According to r2SCAN+rVV10, the reaction Y-O-H* + TiCl4 → Y-O-TiCl3* + HCl (next cycle's ligand exchange; following O-H* + YCp3 → O-Y(C5H5)2* + CpH and then O-Y(C5H5)2* + H2O → O-Y(C5H5)(OH)* + CpH and then O-Y(C5H5)(OH)* + H2O → O-Y(OH)2* + CpH; the grafted Y is bonded to three O and one OH of the surface) on OH-terminated α-cristobalite SiO$_{2}$(101) with 4.9 OH nm⁻² as single silanols (1.63 nm² cell) (remark: a surface group had already gained or lost an atom, unlike in the equation; the starting fragment isn't quite the equation's) has a saddle-point distance R(H···Cl) of the bond formed in the reaction of 1.63 angstrom, a saddle-point distance R(Ti···O) of the bond formed in the reaction of 1.78 angstrom, a saddle-point distance R(O···H) of the bond broken in the reaction of 1.14 angstrom and a saddle-point distance R(Ti···Cl) of the bond broken in the reaction of 3.25 angstrom.
At the r2SCAN+rVV10 level, a vacuum-separated HfO$_{2}$ (001) slab containing 6 cation planes and constructed from the antipolar orthorhombic structure (space group Pbca) (indexed on a 10.0 × 5.2 × 5.0 Å cell, with 5 H2O taken up on each face per 52 Å² cell) (remark: this method missed its lab check; the bare film is only metastable) shows a binding energy per adsorbed H$_{2}$O relative to the pristine film (negative for favorable binding) of -1.554 eV.